We ran r²SCAN on lithium diffusing by the vacancy mechanism in RhAl (Pm-3m) (on the Rh sublattice, in a pair with one Rh vacancy) and found that its Bader charge on Li at the saddle point is 0.82 e, its local magnetic moment on Li in the transition state is 0 μ_B, its relaxation volume at the saddle point is 2.2 Å³, its nearest lithium-aluminum distance at the transition state is 2.44 Å and its nearest lithium-rhodium distance at the transition state is 2.88 Å.
We ran r²SCAN on lithium at an interstitial site in ZrC (Fm-3m) and found that its net Bader charge of lithium is 0.78 e, its magnetic moment on the Li atom is 0 μ_B, its relaxation volume ΔV_rel is 7.9 Å³, its closest Li-C contact is 2.03 Å and its closest Li-Zr contact is 2.22 Å.
We ran r²SCAN on the hydrogen-lithium pair (H(i)–Li(Al)) in AlN (charge -1, atom: Li with 1 H at 1.76 Å, 4 N at 1.92 to 2.36 Å and 3 Al at 2.56 to 2.57 Å, part of the defect) and found that its ground-state partial charge on lithium from Bader analysis is 0.81 e.